Computed values

Calculations on Pb$_7$SnS$_6$Se$_2$ (P2/m) with MACE-MPA-0 (machine-learned potential) yield a volume per atom of 27.7 Å^3/atom. Calculations on TlCrIO$_6$ (C2) (↑↑↓) with DFT (r2SCAN) yield a net magnetization of 0.07 μB per atom. With PET-OMAD-S (machine-learned potential), we obtain for Al$_4$N$_2$AsSb (Pmm2) (under biaxial strain of +2% in the (100) plane, other dimensions fixed) (remark: doubtful: it relaxed to a cell whose proportions differ from the given one's by over 8%) an elastic strain energy of 7.130 meV/atom and a direction-averaged in-plane stress σ$_{ip}$ (positive for tension) of 3.156 GPa. Calculations on PtNi$_2$Ga (I$\bar{4}$m2) (7.5 GPa) with DFT (PBEsol) yield a volume per atom of 11.9 Å^3/atom. Calculations on CuCoSnSe$_4$ (Imma) with MACE-MPA-0 (machine-learned potential) yield a bulk modulus K of 65 GPa. With r²SCAN+rVV10, we obtain for Ca2WTiO6 (C2/m) a volume per atom of 11.5 Å^3/atom. With PET-OMat-S+D3(BJ) (machine-learned potential), we obtain for C$_{10}$H$_6$N$_2$O$_4$ (P$\bar{1}$) a lowest Γ-point phonon frequency excluding acoustic modes (imaginary reported as negative) of 60.46 1/cm. With DFT (PBEsol), we obtain for Ag$_8$Ga (I4/mmm) (remark: without LO-TO splitting) a highest optical phonon frequency at Γ of 159 1/cm. With DFT (r2SCAN), we obtain for Au$_8$Ag (I4/mmm) (uniaxial strain ε = +0.5% along [110]) a theoretical energy gap of 0.00 eV. With AM05, we obtain for La2OsRhSi4 (Amm2) a theoretical energy gap of 0.00 eV. With hybrid DFT (HSE06), we obtain for Ga$_2$B$_3$N$_5$ (Cm) a theoretical energy gap of 4.24 eV. With HSE06+D3, we obtain for C$_4$H$_7$N$_3$Se$_2$ (P2$_1$/c) a density of 2.233 g/cm^3, an average nearest-neighbour interatomic distance of 1.243 Å, a lattice parameter along the a axis of 6.058 Å, a b of 8.801 Å, a cell length c of 14.23 Å and a conventional unit cell angle β of 90.20 °.